Calculated properties

Formula  Symmetry  Functional  Remark  Result
Ga₃ZnCo₄  Im3̄m  r2SCAN  -  bulk modulus B0 161 GPa
Ce₂NaCl₆  P4₂/m  a test of r²SCAN+U's magnetic order (no splitting calculated)  not an altermagnet, but too close in energy to one to be ranked  HSE06-calculated average altermagnetic (AM) splitting of opposite-spin bands 0.000 eV